DFT results

Compound, Symmetry, Method, Result
MnIr2Zn, Fm-3m, r2SCAN, "square root of the Fermi-surface average of v_F² 4.09 10⁵ m/s; ωp,a 4.13 eV; ωp,b 4.13 eV; c-axis plasma frequency 4.13 eV"
L12 ScIr3, -, r2SCAN, "square root of the Fermi-surface average of v_F² 4.48 10⁵ m/s; ωp,a 6.28 eV; ωp,b 6.28 eV; c-axis plasma frequency 6.28 eV"
CaAl5, P6/mmm, r2SCAN, "square root of the Fermi-surface average of v_F² 9.40 10⁵ m/s; ωp,a 6.03 eV; ωp,b 6.03 eV; c-axis plasma frequency 7.59 eV"
Co2Al3, I4/mmm, r2SCAN, square root of the Fermi-surface average of v_F² 5.06 10⁵ m/s
FeCo4Al, P3m1, r2SCAN, "square root of the Fermi-surface average of v_F² 5.08 10⁵ m/s; ωp,a 6.51 eV; ωp,b 6.51 eV; c-axis plasma frequency 5.54 eV"
Nb3Mo13, Pm-3m, r2SCAN, "square root of the Fermi-surface average of v_F² 7.75 10⁵ m/s; ωp,a 6.79 eV; ωp,b 6.79 eV; c-axis plasma frequency 6.79 eV"
FeRh5Ga4, P4/mmm, r2SCAN, "square root of the Fermi-surface average of v_F² 4.47 10⁵ m/s; ωp,a 4.01 eV; ωp,b 4.01 eV; c-axis plasma frequency 1.88 eV"
Rh7Sb, Fm-3m, r2SCAN, "square root of the Fermi-surface average of v_F² 4.01 10⁵ m/s; ωp,a 5.61 eV; ωp,b 5.61 eV; c-axis plasma frequency 5.61 eV"
Ni5Al6, P-3m1, r2SCAN, "square root of the Fermi-surface average of v_F² 5.68 10⁵ m/s; ωp,a 5.64 eV; ωp,b 5.64 eV; c-axis plasma frequency 4.36 eV"
Ca2Rh2Sb, C2/c, r2SCAN, "square root of the Fermi-surface average of v_F² 4.67 10⁵ m/s; ωp,a 2.46 eV; ωp,b 1.68 eV; c-axis plasma frequency 3.34 eV"
CaRh, Pm-3m, r2SCAN, "square root of the Fermi-surface average of v_F² 7.42 10⁵ m/s; ωp,a 6.31 eV; ωp,b 6.31 eV; c-axis plasma frequency 6.31 eV"
awaruite (FeNi3), -, r2SCAN, "square root of the Fermi-surface average of v_F² 5.68 10⁵ m/s; ωp,a 6.86 eV; ωp,b 6.86 eV; c-axis plasma frequency 6.86 eV"
Co5Ga3, Cmmm, r2SCAN, "square root of the Fermi-surface average of v_F² 6.30 10⁵ m/s; ωp,a 4.78 eV; ωp,b 4.44 eV; c-axis plasma frequency 5.03 eV"
Fe2Co2Al7, C2/m, r2SCAN, "square root of the Fermi-surface average of v_F² 5.53 10⁵ m/s; ωp,a 3.48 eV; ωp,b 3.25 eV; c-axis plasma frequency 3.56 eV"
Mn4Al3, C2/m, r2SCAN, "square root of the Fermi-surface average of v_F² 2.56 10⁵ m/s; ωp,a 2.44 eV; ωp,b 3.72 eV; c-axis plasma frequency 2.90 eV"
B19 MoRh, Pmma, r2SCAN, "square root of the Fermi-surface average of v_F² 6.06 10⁵ m/s; ωp,a 6.60 eV; ωp,b 7.68 eV; c-axis plasma frequency 6.55 eV"
LuIr7, Fm-3m, r2SCAN, "square root of the Fermi-surface average of v_F² 6.51 10⁵ m/s; ωp,a 7.31 eV; ωp,b 7.31 eV; c-axis plasma frequency 7.31 eV"
Ni5Si, Cmmm, r2SCAN, "square root of the Fermi-surface average of v_F² 3.18 10⁵ m/s; ωp,a 4.42 eV; ωp,b 4.39 eV; c-axis plasma frequency 5.09 eV"
tetragonal W5Si3, -, r2SCAN, "square root of the Fermi-surface average of v_F² 4.02 10⁵ m/s; ωp,a 3.73 eV; ωp,b 3.73 eV; c-axis plasma frequency 3.43 eV"
GdCu3Al2, Cmmm, r2SCAN, "square root of the Fermi-surface average of v_F² 6.18 10⁵ m/s; ωp,a 5.02 eV; ωp,b 4.77 eV; c-axis plasma frequency 5.15 eV"
HfCuGe, I4/mmm, r2SCAN, "square root of the Fermi-surface average of v_F² 6.99 10⁵ m/s; ωp,a 4.62 eV; ωp,b 4.62 eV; c-axis plasma frequency 3.90 eV"
L10 NiPt, P4/mmm, r2SCAN, "square root of the Fermi-surface average of v_F² 5.01 10⁵ m/s; ωp,a 7.36 eV; ωp,b 7.36 eV; c-axis plasma frequency 6.72 eV"
Ni3Si2, Cmcm, r2SCAN, "square root of the Fermi-surface average of v_F² 2.68 10⁵ m/s; ωp,a 1.72 eV; ωp,b 2.44 eV; c-axis plasma frequency 2.45 eV"
Mg6Ni16Si7, Fm-3m, r2SCAN, "square root of the Fermi-surface average of v_F² 2.05 10⁵ m/s; ωp,a 2.37 eV; ωp,b 2.37 eV; c-axis plasma frequency 2.37 eV"